Within DFT (PBE), InAlGa2S6 (Cm) is found to have a formation energy of -0.67 eV atom⁻¹.
Within DFT (LDA), ordered In0.75Ga0.25P (I-43m) is found to have a formation energy of 0.14 eV atom⁻¹.
SbTaBi2F2 (P-6m2) was studied in DFT (LDA) (remark: doubtful: it includes the strain energy of another functional's geometry), where its formation energy equals -0.74 eV atom⁻¹.
Within rVV10, Ge2Au2Te5 (P-3m1) is found to have a formation energy of -0.04 eV atom⁻¹.
Within r2SCAN+SOC, Ge2SnSiN4 (I-4) (remark: doubtful: it includes the strain energy of another functional's geometry) is found to have a formation energy of 0.26 eV atom⁻¹.
KBiHf2Se6 (P4/mmm) was studied in DFT (r2SCAN) (remark: doubtful: it includes the strain energy of another functional's geometry), where its formation energy equals -0.97 eV atom⁻¹.
Within WC, GeGa2Te4 (I-4m2) (remark: doubtful: it includes the strain energy of another functional's geometry) is found to have a formation energy of -0.08 eV atom⁻¹.
Nb2SnO6 (R3) was studied in DFT (PBEsol), where its formation energy equals -2.46 eV atom⁻¹.
Within DFT (PBE), NbZr2Al3N6 (P3m1) is found to have a formation energy of -1.19 eV atom⁻¹.
Sc2Ru3Fe3C2 (P-4m2) was studied in PET-OMat-S (machine-learned potential), where its formation energy equals -0.23 eV atom⁻¹.
GeZrO4 (Cmmm) was studied in DFT (r2SCAN), where its formation energy equals -2.71 eV atom⁻¹.
Zn3Mg5SSe7 (R3m) was studied in DFT (PBEsol), where its formation energy equals -1.02 eV atom⁻¹.
Within PET-MAD-S 1.6 (machine-learned potential), Pd2Pt4Si3 (Amm2) is found to have a formation energy of -0.66 eV atom⁻¹.
Within PET-MAD-S 1.6 (machine-learned potential), Nb2CuAl (Pmmm) is found to have a formation energy of -0.12 eV atom⁻¹.
ordered WSe1.5Te0.5 (Pmn2_1) was studied in PBE+D3(BJ), where its formation energy equals -0.42 eV atom⁻¹.
Al3B5As8 (P3m1) was studied in SevenNet-0 (machine-learned potential) (remark: doubtful: it includes the strain energy of another functional's geometry), where its formation energy equals 0.12 eV atom⁻¹.